According to DFT (r2SCAN), the (100) facet of Ca2SrZn2 (I4/mmm) (thickness t = 9.8 Å) has a work function of 2.73 eV. According to rev-vdW-DF2, the (100) surface of ZrNiGe (P4/nmm) (13.3 Å film) has a work function of 4.15 eV. At the HISS level, the (110) facet of GaPd2Y (Pnma) (thickness t = 7.6 Å) shows a work function of 3.94 eV. At the hybrid DFT (HSE06) level, the (100) facet of Al2CuNiRu (I4mm) (thickness t = 8.9 Å) shows a work function of 3.98 eV. According to DFT (LDA), the (100) facet of NiPt2W (I4/mmm) (thickness t = 5.7 Å) has a work function of 5.26 eV. According to DFT (r2SCAN), a (11-20) film of BaMoF6 (about 11 Å thick (on the ordered crystal's own axes), with Br for the outermost F) has a work function of 6.31 eV. According to DFT (LDA), a (100)-oriented slab of CuGaIrZn (roughly 10 Å in thickness, outermost Cu sites occupied by Au) has a work function of 4.80 eV. According to SCAN+rVV10, the (001) surface of MgB4 (Pnma) (3.7 Å film) has a work function of 4.06 eV. At the DFT (r2SCAN) level, a (110)-oriented slab of CuScY (thickness: approx. 12 Å, indexing: ordered cell) shows a work function of 3.04 eV. According to MVS, the (100) facet of Nb2S (P4/nmm) (thickness t = 8.3 Å) has a work function of 4.16 eV. According to DFT (LDA), a (110)-oriented slab of Al5Co2Ir2Ni (thickness ≈ 8 Å, indexed as {101} in the underlying tetragonal cell) has a work function of 4.40 eV. According to DFT (LDA), the (11-20) surface of Sc2SiS (R-3m) (7.4 Å film) has a work function of 4.10 eV. At the r²SCAN+rVV10 level, the (110) facet of Fe2La2NP2 (C2/m) (thickness t = 6.9 Å) shows a work function of 2.25 eV. At the hybrid DFT (HSE06) level, a (110)-oriented slab of Pd2SnTi (roughly 9 Å in thickness, outermost Pd sites occupied by Ni) shows a work function of 4.31 eV. According to vdW-DF-cx, a (100) film of Ti2MoAl3 (about 8 Å thick (on the ordered crystal's own axes), with Ge for the outermost Al) has a work function of 3.79 eV. According to WC, the (10-10) surface of Ti3Rh4Au (R-3m) (6.3 Å film) has a work function of 3.87 eV.